Calculated properties

An O atom (neighbours Zn at 1.83 Å (which has 3 O), Ga at 1.93 Å (5 O), In at 2.07 Å (5 O); 2.55 Å from the defect) at interstitial H (charge -1; as H on metal; nearest metals Zn at 1.7 Å, Ga at 1.8 Å, In at 2.6 Å, Ga at 3.2 Å and Zn at 3.2 Å) in amorphous 3:1:2 indium-gallium-zinc oxide was studied in DFT (r2SCAN) (remark: such values missed their lab check; a learned potential made the glass; usually not the lowest form at this charge), where its quadrupole coupling C_Q of ¹⁷O equals 3.90 MHz and its field-gradient asymmetry η equals 0.26.
An O atom (bonded to 2 Ga and 1 Zn; 2.58 Å from the defect) at interstitial H (charge +1; as a hydroxyl; nearest metals Zn at 2.5 Å, Zn at 2.5 Å, Zn at 2.5 Å, Ga at 3.2 Å and Ga at 3.2 Å) in amorphous 1:2:1 indium-gallium-zinc oxide was studied in HSE06 on r²SCAN geometries (remark: such values missed their lab check; a learned potential made the glass), where its quadrupole coupling C_Q of ¹⁷O equals 5.16 MHz.
Within r²SCAN with semicore states, an O atom (bonded to 1 In and 3 Zn at 1.97 to 2.18 Å) in amorphous 5:1:6 indium-gallium-zinc oxide (defect-free, quenched sample 2) (remark: such values missed their lab check; a learned potential made the glass) is found to have a quadrupole coupling C_Q of ¹⁷O of 1.39 MHz.
An O atom (neighbours Zn at 1.96 Å (which has 4 O), In at 2.28 Å (5 O), In at 2.30 Å (6 O), In at 2.31 Å (3 O); 3.04 Å from the defect) at an O vacancy holding one H (charge -1; as H on metal; the missing O was bonded to 2 In and 1 Zn; nearest metals In at 1.4 Å, In at 2.4 Å, Zn at 2.6 Å, Ga at 3.1 Å and In at 3.7 Å) in amorphous InGaZnO4 of low density (4.75 g/cm³) was studied in LAK on r²SCAN geometries (remark: such values missed their lab check; a learned potential made the glass; metals trap two of the electrons, and in HSE06 such forms are almost never as stable as charge +1; the sign means little, as η is near 1), where its quadrupole coupling C_Q of ¹⁷O equals -1.98 MHz and its field-gradient asymmetry η equals 0.86.
Within LAK on r²SCAN geometries, an O atom (bonded to 2 Ga and 2 Zn; 3.06 Å from the defect) at interstitial H (charge -1; as a hydroxyl; nearest metals Ga at 2.3 Å, Ga at 2.4 Å, Zn at 2.6 Å, Zn at 2.6 Å and Zn at 2.6 Å) in amorphous 2:1:1 indium-gallium-zinc oxide (remark: such values missed their lab check; a learned potential made the glass; it may ionize in a larger cell; metals trap two of the electrons, and in HSE06 such forms are almost never as stable as charge +1) is found to have a quadrupole coupling C_Q of ¹⁷O of 2.05 MHz.
Within LAK on r²SCAN geometries, an O atom (bonded to 4 In; 3.94 Å from the defect) at an O vacancy holding one H (charge +1; as H on metal; the missing O was bonded to 2 In and 2 Zn; nearest metals In at 2.1 Å, Zn at 2.2 Å, Zn at 2.6 Å, In at 2.6 Å and Zn at 3.3 Å) in amorphous In-Zn oxide (In:Zn = 2:1) (remark: such values missed their lab check; a learned potential made the glass) is found to have a quadrupole coupling C_Q of ¹⁷O of 3.11 MHz.
Within LAK on r²SCAN geometries, an O atom (bonded to 3 Ga; 3.01 Å from the defect) at interstitial H (charge +1; as a hydroxyl; nearest metals Zn at 2.5 Å, Zn at 2.5 Å, Zn at 2.5 Å, Zn at 2.9 Å and Ga at 2.9 Å) in amorphous Ga-Zn mixed oxide with a molar Ga-to-Zn ratio of 1:2 (remark: such values missed their lab check; a learned potential made the glass) is found to have a quadrupole coupling C_Q of ¹⁷O of 4.24 MHz.
Within HSE06 on r²SCAN geometries, an O atom (bonded to 2 Ga and 1 Zn; 3.49 Å from the defect) at interstitial H (charge +1; as a hydroxyl; nearest metals Zn at 2.3 Å, Zn at 2.4 Å, Ga at 2.5 Å, In at 2.9 Å and In at 2.9 Å) in amorphous In-Ga-Zn oxide (In:Ga:Zn = 2:1:3) (remark: such values missed their lab check; a learned potential made the glass) is found to have a quadrupole coupling C_Q of ¹⁷O of 3.99 MHz.